Simulation summary

crystal & space group & system & theory & remark & result \\
\hline
aqueous [Zn(H2PO2)(H2O)5]⁺ & - & octahedral, singlet, ligand bound by 1 O; ligand, in any protonation state: hypophosphite & B3LYP-D4/C-PCM with 12 explicit outer waters & - & mean coordination bond length ⟨Zn–O_lig⟩ 2.128 Å; average zinc–water bond length 2.148 Å; number of solute–outer water hydrogen bonds with the solute as donor 9; n$_{HB}$ accepted from outer-shell waters 8 \\
gas-phase reaction cyclo[C(CH(CH3)2)CH2CH2C(CH3)CHCH] → cyclo[C(C(CH3)2)CH2CHC(CH3)CHCH] + H2 & - & - & CCSD(T)//PBE0-D3(BJ) & not checked against measurements & ΔH$_{r}$(T = 298 K) 107.5 kJ/mol \\
reaction Rh(acac)3(g) + AlH3(N(CH3)3)(g) → RhAl(s) + N(CH3)3(g) + 3 CH2CCHCCH(g) + 6 H2O(g) & - & acac: acetylacetonate & rev-vdW-DF2 & this method missed its lab check, putting depositions too far uphill & reaction energy without zero-point or thermal corrections 9.26 eV; Gibbs free energy change at 200 °C for gaseous reactants and products each at 1 bar 2.25 eV; Gibbs free energy change at 300 °C for gaseous reactants and products each at 1 bar 0.88 eV; Gibbs free energy change at 400 °C for gaseous reactants and products each at 1 bar -0.47 eV \\
hafnium zirconium oxide HfZrO$_{4}$ & Cmmm & phosphorus interstitial, Δμ$_{i}$ = 0 for all elements, relative to the elemental phases & HSE06 & a lower state may be missing; an unsure finite-size correction; not checked against measurements & defect formation enthalpy with the Fermi energy at midgap 0.89 eV; favoured charge state with the Fermi energy at the middle of the band gap 5 e; E$_{form}$ at the VBM (q = +5) -12.40 eV \\
α-AlF$_{3}$ & R$\bar{3}$c & nitrogen replacing fluorine & r2SCAN & the spin is unsure; this charge state isn't settled & local magnetic moment on the N atom in charge state +3, within its PAW sphere 0.63 μB; local magnetic moment on the N atom in charge state +1, within its PAW sphere 1.86 μB; local magnetic moment on the N atom in charge state 0, within its PAW sphere 1.25 μB; local magnetic moment on the N atom in charge state -1, within its PAW sphere 0.58 μB \\
a (001) superlattice of rutile TiO2 and HfO2 & - & 1 and 1 cation planes in turn, stress-free, space group Cmm2, the ideal rutile cell's axes a ≤ b & r2SCAN+rVV10 & not checked against measurements; the cell is polar, so this may be a frozen ferroelectric's response; undoped rutile TiO2 comes out much too soft & ionic polarisation using formal charges 20.5 μC/cm2 \\
rs-Ga$_{0.75}$Sc$_{0.25}$N with 4.17 cation% Lu & - & fully relaxed Ga$_{34}$Sc$_{12}$Lu$_{2}$N$_{48}$ supercell, one special quasi-random structure & r2SCAN+rVV10 & this method missed its lab check & energy above the wurtzite phase 432.8 meV per formula unit \\
free-standing ZrO$_{2}$ slab (parent phase: tetragonal P42/nmc, orientation: (001), cation layers: 6) & - & 2 oxygen per 26 Å² of each face exchanged for 2 fluorine apiece, indices for lattice parameters 3.6, 3.6 and 5.2 Å & r2SCAN+rVV10 & not checked against measurements; it may have no barrier to the lower form; only metastable & average M–F_2c bond length at the higher-vacuum-level surface 2.11 Å; Bader charge averaged over F atoms bound to 2 cations on the face of higher vacuum level -0.75 e; average M–O_2c bond length at the higher-vacuum-level surface 1.94 Å; Bader charge averaged over O atoms bound to 2 cations on the face of higher vacuum level -1.15 e \\